First-principles data

Q: What does RPBE give for Cu on the Si site at the Σ11 (113)[1-10] symmetric tilt grain boundary of fluorite-structured CoSi2 (areal solute density 1.07 atoms/nm²) (remark: not checked against measurements)?
A: The segregation energy from the same sort of site in bulk CoSi2 (negative if bound) (most stable site) is -1.06 eV.